DFT results

Compound; Symmetry; Method; Theoretical band-gap energy [eV]
hexagonal LuCuSn; P6_3mc, hexagonal; vdW-DF-C09; 0.00